the NaSbO3/NaTaO3 heterojunction on SrTiO3(001) was studied in a dielectric-dependent hybrid + spin-orbit coupling, where its valence band offset of the first layer with respect to the second layer equals -0.370 eV, its computed energy gap of the first layer equals 3.31 eV and its computed energy gap of the second layer equals 4.45 eV.
Sb2Te3 monolayer on a Ti(11-20) electrode was studied in r²SCAN+rVV10 with HSE06 band edges (remark: the sheet didn't stay whole; this method failed a lab check: a barrier's change between two contacts, against spectra), where its Ec − EF at the interface equals -0.00687 eV and its EF − Ev at the interface equals 0.741 eV.